Computed values

According to PBEsol, neutral O in an interstitial position in Sn$_{2}$S$_{3}$Te (space group Ima2) (24-atom supercell) has a density of electronic states g(E) within roughly 0.4 eV on either side of the Fermi level of 0.157 states/eV per atom.